Computed values

Formula & System & Functional & Remark & Result \\
\hline
bare TiN(100) & reaction [C6H5O3P]H* + MoCl5 → [C6H5O3P]MoCl4* + HCl at a full inhibitor layer of phenylphosphonic acid (bound by PhPO3H2 → PC6H6O3* + ½ H2; 4.5 per nm²), 1.78 nm² cell, gas at 10 Pa & transition-state theory on optB88-vdW//r2SCAN+rVV10 & not checked against measurements; each molecule is taken to wait as the bound ion; from a constrained structure, not a true saddle; the adsorbed precursor is ionized, so this holds only at about one per cell; the final products' energy is unknown; with estimated vibrations & log10 of the net rate per site in s⁻¹, ignoring competing reactions (250 °C) -23.0; log10 of the net rate per site in s⁻¹, ignoring competing reactions (400 °C) -16.3; log10 of the net rate per site in s⁻¹, ignoring competing reactions (550 °C) -13.7 \\
amorphous HfO$_2$ surface bearing 6.7 OH groups per nm² & full inhibitor layer of (3-aminopropyl)triethoxysilane (bound by APTES + H* → SiC7H18NO2* + C2H6O), A = 1.19 nm², θ = 1.7 molecules nm⁻² & optB88-vdW//r2SCAN+rVV10 & r2SCAN+rVV10 missed its lab check on layers' densities and losses; one patch of a glass that a learned potential made & mean reaction energy per molecule -1.62 eV \\